Simulation summary

With DFT-r2SCAN, we obtain for ZrTiSb₂ (zirconium titanium antimonide) (P2₁) an elastic constant C44 of 48.7 GPa, an elastic constant C55 of 48.4 GPa, an elastic constant C66 of 48.6 GPa, an elastic constant C15 of -4.4 GPa, an elastic constant C25 of 1.2 GPa and an elastic constant C35 of -3.8 GPa.
Calculations on CuMnGaSe₃ (copper manganese gallium selenide) (Cm) with DFT-r2SCAN yield an elastic constant C11 of 105 GPa, an elastic constant C12 of 36.6 GPa, an elastic constant C13 of 48.5 GPa, an elastic constant C22 of 96.4 GPa, an elastic constant C23 of 48.2 GPa and an elastic constant C33 of 94.6 GPa.
Calculations on Li2UMo2O10 (P-1) with DFT-r2SCAN yield an elastic constant C44 of 30.5 GPa, an elastic constant C55 of 13.8 GPa, an elastic constant C66 of 14.2 GPa, an elastic constant C14 of -2.7 GPa, an elastic constant C15 of -2.2 GPa and an elastic constant C16 of 9.9 GPa.
Calculations on (ClO2)SbF6 (P2/c) with r2SCAN+rVV10 yield an elastic constant C11 of 62.2 GPa, an elastic constant C12 of 15.3 GPa, an elastic constant C13 of 6.0 GPa, an elastic constant C22 of 43.9 GPa, an elastic constant C23 of 11.9 GPa and an elastic constant C33 of 24.8 GPa.